Computed values

At the MACE-MPA-0+D3(BJ) (machine-learned potential) level, NaSc2AgO4 (C2/m) (remark: without LO-TO splitting) shows a highest zone-center phonon frequency of 515 cm-1. At the MACE-MPA-0 (machine-learned potential) level, Ga3Sc2AlN6 (P31m) (remark: without LO-TO splitting) shows a highest zone-center phonon frequency of 676 cm-1. At the MACE-MPA-0 (machine-learned potential) level, TaMoC2 (P-6m2) (remark: without LO-TO splitting) shows a highest zone-center phonon frequency of 587 cm-1. According to SevenNet-0 (machine-learned potential), TiWGe2Si2 (F222) (remark: without LO-TO splitting) has a highest zone-center phonon frequency of 299 cm-1. According to GGA-PBEsol, ScInN2 (R-3m) (remark: without LO-TO splitting) has a highest zone-center phonon frequency of 611 cm-1. According to PET-OMat-S (machine-learned potential), Al2NP (P3m1) (remark: without LO-TO splitting) has a highest zone-center phonon frequency of 626 cm-1. At the PET-OMAD-S (machine-learned potential) level, Mo3InTe3 (P63/m) (remark: without LO-TO splitting) shows a highest zone-center phonon frequency of 267 cm-1. According to GGA-PBE, GaAlTeO6 (P-421m) (remark: without LO-TO splitting) has a highest zone-center phonon frequency of 756 cm-1. According to EAM (force field), Ti2TaW3 (P3m1) (remark: without LO-TO splitting) has a highest zone-center phonon frequency of 311 cm-1. At the GGA-PBEsol level, HfZr2N3 (C2/m) (remark: without LO-TO splitting) shows a highest zone-center phonon frequency of 515 cm-1. At the PET-MAD-S 1.6 (machine-learned potential) level, PtCuAl3 (P3m1) (remark: without LO-TO splitting) shows a highest zone-center phonon frequency of 378 cm-1. At the r²SCAN level, Sc2TiSiO7 (Cm) (remark: without LO-TO splitting) shows a highest zone-center phonon frequency of 1016 cm-1.